At the r2SCAN+rVV10 with HSE06 band edges level, Li on Hg's site in HgCd2Se3 (Cc) (in the growth that favours it most) shows a defect formation energy at the valence band maximum (q = +1) of 1.27 eV, a defect formation energy at the valence band maximum (q = 0) of 0.84 eV and a defect formation energy at the valence band maximum (q = -1) of 0.88 eV. According to r2SCAN+rVV10 with HSE06 band edges, a Co dopant on a Mg site (Co_Mg) in As1 K2 Mg2 P1 (P4mm) (growth conditions most conducive to defect formation) has a defect formation energy at the valence band maximum (q = +3) of 1.48 eV, a defect formation energy at the valence band maximum (q = +2) of 0.97 eV, a defect formation energy at the valence band maximum (q = +1) of 0.80 eV, a defect formation energy at the valence band maximum (q = 0) of 1.11 eV and a defect formation energy at the valence band maximum (q = -1) of 2.82 eV. At the r2SCAN+rVV10 with HSE06 band edges level, the In self-interstitial (Inᵢ) in In2 Se4 Te1 (I4/m) (growth conditions most conducive to defect formation) shows a defect formation energy at the valence band maximum (q = +1) of 0.58 eV and a defect formation energy at the valence band maximum (q = -1) of 4.79 eV. According to r2SCAN with HSE06 band edges, a La dopant on a Ca site (La_Ca) in Ca2 O7 Ta2 (C2/m) (growth conditions most conducive to defect formation) has a defect formation energy at the valence band maximum (q = +1) of -3.95 eV, a defect formation energy at the valence band maximum (q = 0) of 1.10 eV and a defect formation energy at the valence band maximum (q = -1) of 6.88 eV. At the r2SCAN with HSE06 band edges level, K on Ba's site in BaPd(PO4)2 (C2/m) (in equilibrium with the phases into which the crystal would decompose) (remark: further charges may be stable) shows a defect formation energy at the valence band maximum (q = -1) of 1.67 eV. According to r2SCAN+rVV10 with HSE06 band edges, a Dy dopant on a Ga site (Dy_Ga) in As1 Ga4 Sb3 (P4̄3m) (growth conditions most conducive to defect formation) has a defect formation energy at the valence band maximum (q = +1) of 3.02 eV, a defect formation energy at the valence band maximum (q = 0) of 2.70 eV and a defect formation energy at the valence band maximum (q = -1) of 4.01 eV. According to r2SCAN+rVV10 with HSE06 band edges, a Te monovacancy (V_Te) in O9 Te4 (R3̄) (18f position, fractional coordinates 0.02, 0.28, 0.58, with the compound's decomposition products as reservoirs) (remark: further charges may be stable) has a defect formation energy at the valence band maximum (q = +4) of 2.68 eV, a defect formation energy at the valence band maximum (q = +3) of 2.38 eV, a defect formation energy at the valence band maximum (q = +2) of 2.86 eV, a defect formation energy at the valence band maximum (q = +1) of 3.99 eV, a defect formation energy at the valence band maximum (q = 0) of 5.19 eV and a defect formation energy at the valence band maximum (q = -1) of 7.48 eV. At the r2SCAN with HSE06 band edges level, a C dopant on an O site (C_O) in Lu2 O6 W1 (P2₁2₁2₁) (4a site, fractional coordinates 0.18, 0.64, 0.82, growth limit where the defect forms most readily) (remark: further charges may be stable) shows a defect formation energy at the valence band maximum (q = +4) of -6.64 eV, a defect formation energy at the valence band maximum (q = +3) of -3.85 eV, a defect formation energy at the valence band maximum (q = +2) of -1.27 eV, a defect formation energy at the valence band maximum (q = +1) of 1.35 eV, a defect formation energy at the valence band maximum (q = 0) of 4.63 eV and a defect formation energy at the valence band maximum (q = -1) of 7.93 eV.